ordered ZnGe₀.₅Si₀.₅As₂ (space group I4̄, #82)
functional: DFT-r2SCAN
n(As 4s) per atom summed over filled states: 1.7
occupied As 4s band centre relative to the VBM: -11.07 eV
n(As 4p) per atom summed over filled states: 4.0
occupied As 4p band centre relative to the VBM: -3.10 eV

triclinic C$_{8}$H$_{12}$N$_{2}$O$_{4}$ (space group P$\bar{1}$)
functional: r²SCAN+rVV10
n(N 2p) per atom summed over filled states: 3.6
occupied N 2p band centre relative to the VBM: -4.12 eV

cubic GeMgZn$_{4}$ (space group F$\bar{4}$3m)
functional: DFT-r2SCAN
n(Zn 3d) per atom summed over filled states: 10
centre of gravity of the occupied Zn 3d states with respect to the Fermi energy: -8.03 eV
n(Ge 4s) per atom summed over filled states: 1.9
centre of gravity of the occupied Ge 4s states with respect to the Fermi energy: -8.30 eV
n(Ge 4p) per atom summed over filled states: 3.6
centre of gravity of the occupied Ge 4p states with respect to the Fermi energy: -3.71 eV

Tl3NdDy2Te6 (space group C2/m)
functional: r²SCAN+rVV10
n(Tl 6s) per atom summed over filled states: 1.9
occupied Tl 6s band centre relative to the VBM: -5.41 eV
n(Tl 6p) per atom summed over filled states: 1.0
n(Nd 5d) per atom summed over filled states: 1.9
n(Dy 5d) per atom summed over filled states: 1.9
n(Te 5s) per atom summed over filled states: 1.7

CaY2Si3O10 (space group P-1)
functional: DFT-r2SCAN
n(Y 4d) per atom summed over filled states: 1.1
occupied Y 4d band centre relative to the VBM: -2.76 eV
n(Si 3p) per atom summed over filled states: 0.9
occupied Si 3p band centre relative to the VBM: -3.95 eV
n(O 2p) per atom summed over filled states: 5.1
occupied O 2p band centre relative to the VBM: -2.27 eV

orthorhombic In$_{2}$Rh$_{2}$Zn (space group Immm)
functional: DFT-r2SCAN
n(In 5p) per atom summed over filled states: 2.1
centre of gravity of the occupied In 5p states with respect to the Fermi energy: -3.55 eV

triclinic C$_{24}$H$_{23}$BrO$_{3}$ (space group P1)
functional: r²SCAN+rVV10
n(Br 4p) per atom summed over filled states: 5.1
occupied Br 4p band centre relative to the VBM: -2.42 eV

tetragonal Pt$_{2}$SrZr$_{2}$ (space group I4/mmm)
functional: DFT-r2SCAN
n(Zr 4d) per atom summed over filled states: 3.2
centre of gravity of the occupied Zr 4d states with respect to the Fermi energy: -2.50 eV
n(Pt 5d) per atom summed over filled states: 8.9
centre of gravity of the occupied Pt 5d states with respect to the Fermi energy: -4.26 eV

orthorhombic AsBi$_{2}$Rh$_{3}$ (space group Cmc2$_{1}$)
functional: DFT-r2SCAN
n(As 4s) per atom summed over filled states: 1.6
centre of gravity of the occupied As 4s states with respect to the Fermi energy: -12.11 eV
n(As 4p) per atom summed over filled states: 3.4
centre of gravity of the occupied As 4p states with respect to the Fermi energy: -4.67 eV

BaCu2Ga3 (space group Cmcm)
functional: DFT-r2SCAN
n(Ba 5p) per atom summed over filled states: 5.9
centre of gravity of the occupied Ba 5p states with respect to the Fermi energy: -13.90 eV
n(Cu 3d) per atom summed over filled states: 9.7
centre of gravity of the occupied Cu 3d states with respect to the Fermi energy: -3.50 eV
n(Ga 4s) per atom summed over filled states: 1.2
centre of gravity of the occupied Ga 4s states with respect to the Fermi energy: -6.75 eV

Rb3CaV2F9 (space group P-3m1)
functional: r²SCAN+U
n(Rb 4p) per atom summed over filled states: 6.0
occupied Rb 4p band centre relative to the VBM: -11.63 eV
n(V 3d) per atom summed over filled states: 3.4
occupied V 3d band centre relative to the VBM: -0.77 eV
n(F 2p) per atom summed over filled states: 5.8
occupied F 2p band centre relative to the VBM: -5.93 eV

tetragonal Mo$_{3}$V$_{5}$ (space group P4/mmm)
functional: DFT-r2SCAN
n(V 3d) per atom summed over filled states: 3.9
centre of gravity of the occupied V 3d states with respect to the Fermi energy: -1.46 eV
n(Mo 4d) per atom summed over filled states: 5.4
centre of gravity of the occupied Mo 4d states with respect to the Fermi energy: -2.14 eV

tetragonal Au$_{3}$Ga$_{4}$La$_{2}$Rh (space group P$\bar{4}$m2)
functional: DFT-r2SCAN
n(La 5d) per atom summed over filled states: 2.0
centre of gravity of the occupied La 5d states with respect to the Fermi energy: -2.59 eV
n(La 4f) per atom summed over filled states: 0.2
centre of gravity of the occupied La 4f states with respect to the Fermi energy: -1.92 eV
n(Rh 4d) per atom summed over filled states: 8.4
centre of gravity of the occupied Rh 4d states with respect to the Fermi energy: -2.27 eV

tetragonal Cu$_{4}$O$_{2}$P$_{4}$Y$_{3}$ (space group I4/mmm)
functional: DFT-r2SCAN
n(Y 4d) per atom summed over filled states: 1.7
centre of gravity of the occupied Y 4d states with respect to the Fermi energy: -3.84 eV
n(Cu 3d) per atom summed over filled states: 9.7
centre of gravity of the occupied Cu 3d states with respect to the Fermi energy: -3.58 eV
n(P 3p) per atom summed over filled states: 4.0
centre of gravity of the occupied P 3p states with respect to the Fermi energy: -3.99 eV

tetragonal InNiPd$_{6}$ (space group P4/mmm)
functional: DFT-r2SCAN
n(Ni 3d) per atom summed over filled states: 8.6
centre of gravity of the occupied Ni 3d states with respect to the Fermi energy: -2.27 eV
n(Pd 4d) per atom summed over filled states: 9.3
centre of gravity of the occupied Pd 4d states with respect to the Fermi energy: -2.68 eV
n(In 5s) per atom summed over filled states: 1.1
centre of gravity of the occupied In 5s states with respect to the Fermi energy: -6.26 eV

monoclinic Br$_{2}$Cl$_{3}$Tl$_{5}$ (space group C2/m)
functional: r²SCAN+rVV10
n(Tl 6s) per atom summed over filled states: 1.9
occupied Tl 6s band centre relative to the VBM: -3.78 eV
n(Tl 6p) per atom summed over filled states: 0.8
n(Br 4p) per atom summed over filled states: 5.4
occupied Br 4p band centre relative to the VBM: -1.87 eV
n(Cl 3p) per atom summed over filled states: 5.4

tetragonal Cu$_{4}$Sc$_{3}$Zr (space group P4/mmm)
functional: DFT-r2SCAN
n(Sc 3d) per atom summed over filled states: 1.9
centre of gravity of the occupied Sc 3d states with respect to the Fermi energy: -1.94 eV
n(Zr 4d) per atom summed over filled states: 3.3
centre of gravity of the occupied Zr 4d states with respect to the Fermi energy: -1.96 eV
n(Cu 3d) per atom summed over filled states: 9.7
centre of gravity of the occupied Cu 3d states with respect to the Fermi energy: -3.38 eV

tetragonal Cu$_{5}$Rh$_{4}$ (space group I4/mmm)
functional: DFT-r2SCAN
n(Rh 4d) per atom summed over filled states: 8.4
centre of gravity of the occupied Rh 4d states with respect to the Fermi energy: -2.71 eV
n(Cu 3d) per atom summed over filled states: 9.7
centre of gravity of the occupied Cu 3d states with respect to the Fermi energy: -2.74 eV

La2Zn7In (space group P-4m2)
functional: DFT-r2SCAN
n(In 5s) per atom summed over filled states: 1.4
centre of gravity of the occupied In 5s states with respect to the Fermi energy: -5.72 eV
n(In 5p) per atom summed over filled states: 3.1
centre of gravity of the occupied In 5p states with respect to the Fermi energy: -2.46 eV

ZnVMoO4 (space group C2/c)
functional: r²SCAN+U
n(Zn 3d) per atom summed over filled states: 9.9
occupied Zn 3d band centre relative to the VBM: -6.15 eV
n(V 3d) per atom summed over filled states: 3.1
occupied V 3d band centre relative to the VBM: -2.51 eV
n(Mo 4d) per atom summed over filled states: 4.1
occupied Mo 4d band centre relative to the VBM: -3.45 eV

orthorhombic Ba$_{4}$GeIn$_{3}$ (space group Pmm2)
functional: DFT-r2SCAN
n(Ba 5p) per atom summed over filled states: 6.0
centre of gravity of the occupied Ba 5p states with respect to the Fermi energy: -14.20 eV
n(In 5s) per atom summed over filled states: 1.5
centre of gravity of the occupied In 5s states with respect to the Fermi energy: -5.09 eV
n(In 5p) per atom summed over filled states: 2.7
centre of gravity of the occupied In 5p states with respect to the Fermi energy: -1.42 eV

orthorhombic B$_{24}$Mo$_{10}$U$_{5}$ (space group Pmmn)
functional: DFT-r2SCAN
n(U 6d) per atom summed over filled states: 2.7
centre of gravity of the occupied U 6d states with respect to the Fermi energy: -4.22 eV
n(U 5f) per atom summed over filled states: 2.9
centre of gravity of the occupied U 5f states with respect to the Fermi energy: -0.98 eV
n(Mo 4d) per atom summed over filled states: 5.1
centre of gravity of the occupied Mo 4d states with respect to the Fermi energy: -3.45 eV

triclinic InNZr$_{3}$ (space group P$\bar{1}$)
functional: DFT-r2SCAN
n(N 2p) per atom summed over filled states: 4.0
centre of gravity of the occupied N 2p states with respect to the Fermi energy: -5.09 eV

monoclinic CuO$_{6}$RhTe (space group C2/c)
functional: r²SCAN+U
n(Te 5p) per atom summed over filled states: 1.2
centre of gravity of the occupied Te 5p states with respect to the Fermi energy: -6.45 eV
n(O 2p) per atom summed over filled states: 4.9
centre of gravity of the occupied O 2p states with respect to the Fermi energy: -3.79 eV